First-principles data

formula & symmetry & method & remark & density of electronic states g(E) within roughly 0.4 eV on either side of the Fermi level [states/eV per atom] & electron spin polarization in an energy window around E$_F$ [%] & modulus of rigidity (Hill average) [GPa] & E$_{VRH}$ [GPa] & maximum local spin moment [Bohr magnetons] & ν$_{VRH}$ \\
\hline
CsCoBr$_3$ & Pm$\bar{3}$m & DFT-PBEsol & not the ground state & 0.931 & -71.61 & 15.22 & 39.28 & 2.107 & 0.290 \\